Within r2SCAN meta-GGA, an In atom occupying an Ru site in amorphous Ru70Ta30 (unweighted average over sites) (remark: this method missed its lab check; a learned potential made the glass; only 2 sites gave a value; sites were chosen for an easy hop of the host's atom) is found to have a vacancy-assisted diffusion activation energy measured from the Ru self-diffusion value (difference of migration barriers, less the binding to the vacancy) of -1.19 eV.